DFT results

Q: What does r²SCAN+rVV10 give for wurtzite Al0.67Sc0.33N with Y on 8.33% of the cation sites (stress-free, one quasi-random Al28Sc16Y4N48 cell) (remark: this method missed its lab check)?
A: The ion-clamped dielectric constant perpendicular to c is 5.21 and the electronic dielectric constant along [0001] is 5.40.

Q: What does r²SCAN+rVV10 give for Mo(CO)6 adsorbed on a full inhibitor layer of ethanethiol (bound by EtSH → C2H5S* + ½ H2; 6.1 per nm²) on clean W(110) surface (surface cell area 1.48 nm²)?
A: The nearest-neighbor distance from the molecule's O to inhibitor H is 2.60 Å, the height of the precursor Mo atom above the topmost heavy atom of the undisturbed layer is 3.8 Å and the Q_Bader(adsorbate) is -0.04 e.